Task: estimate the DFT-HSE06 result for Ba<sub>2</sub>Cu (No. 164).
Answer: calculated band gap 0.00 eV

Q: What does DFT-HSE06 give for CrMoW<sub>2</sub> (No. 225)?
A: The calculated band gap is 0.00 eV.

Q: What does DFT-HSE06 give for BiLi<sub>3</sub>Te<sub>4</sub> (No. 65)?
A: The calculated band gap is 0.00 eV.

Task: estimate the r²SCAN+rVV10 result for Al<sub>3</sub>AsGa<sub>2</sub>P<sub>4</sub> (No. 44) (external pressure of 2 GPa).
Answer: calculated band gap 1.75 eV